First-principles data

Si dangling bond (backed by three Si) with added S near the interface of SiO2 on Si0.75Ge0.25(001) strained to Si, z = 0.8 Å into Si<sub>0.75</sub>Ge<sub>0.25</sub>, with z = 0 at interface 2
functional: DFT-HSE06
remark: one site in one model; a lower structure may be missing; the passivant also bonds to other atoms; the defect moves or rebonds away from this site; its depth differs with its charge; this method missed its lab check
(+1/-1) charge transition level above the VBM of Si<sub>0.75</sub>Ge<sub>0.25</sub>: 0.74 eV